DFT results

Calculations on an yttrium vacancy defect (VY) in A-type Y2O3 (space group P-3m1) with HSE yield a transition level above valence band (+2/+1) of 0.49 eV, a transition level below conduction band (+2/+1) of 5.26 eV, a transition level above valence band (+1/-1) of 1.38 eV, a transition level below conduction band (+1/-1) of 4.37 eV, a transition level above valence band (-1/-3) of 1.61 eV and a transition level below conduction band (-1/-3) of 4.13 eV. Calculations on the (001) surface of SeS (space group Fddd) (Se termination above 2 S) with r2SCAN+rVV10 yield a tensile surface stress averaged over directions of -0.1 N/m. With r2SCAN with HSE06 band edges, we obtain for substitutional manganese on the lithium site (MnLi) in beta-Li3PO4 (space group Pmn2_1) (4b site (0.25, 0.33, 0.5)) (remark: further charges may be stable) a unpaired electrons (charge +2) of 4, a unpaired electrons (charge +1) of 5, a unpaired electrons (charge -1) of 5 and a unpaired electrons (charge -2) of 4. Calculations on a dilute Ba solute in ThSi2-type YSi2 (space group I41/amd) with r²SCAN (remark: it replaces Y) yield a heat of solution at saturation of 0.74 eV and a change of volume of 15.5 Å³ per solute atom. Calculations on the (10-10) surface of TbCrTeO6 (space group P-31c) (Cr (out of CrTe) termination above a half-occupied layer of O, a half-occupied layer of O, Te (out of CrTe) and Tb2O4, from the bulk band edges) with r2SCAN+U (remark: 4f levels left out) yield an electron affinity of 2.69 eV. With r²SCAN, we obtain for Ge and Mg on each other's sites in Sr3MgGeN4 (space group Pnna) (charge: 0) an energy to exchange two nearby atoms of 1.04 eV. With HSE, we obtain for the (010) surface of NaErCl4 (space group P2/c) (ending in 2 Cl over Na, from the bulk band edges) (remark: 4f levels left out) an electron affinity of 2.06 eV. Calculations on the (101) surface of LiCa2InGe2 (space group Pnma) (Li termination above LiGe) with r²SCAN yield a calculated gap at face of 0.00 eV. With HSE, we obtain for the (001) surface of Sr2BN2I (space group P21/m) (ending in SrNI over B, from the bulk band edges) an ionization energy of 4.88 eV. Calculations on a sodium vacancy defect (VNa) in Na4MgTeO6 (space group C2) (under growth conditions most conducive to the defect, on the 2a site at (0, 0, 0)) with r2SCAN with HSE06 band edges (remark: further charges may be stable) yield a formation energy with Fermi level in mid gap of 0.90 eV. With r2SCAN+U+rVV10, we obtain for RbWOBr4 (space group C2/m) a layer electron affinity of 5.60 eV, a layer thickness between outermost nuclei of 3.64 Å, a layer spacing in the crystal of 6.30 Å and a shortest contact between layers of 3.71 Å. Calculations on the (101) surface of FeB-type LaCu (La termination above La and Cu) with r²SCAN yield an outer atoms move out from slab middle (La) of -0.27 Å.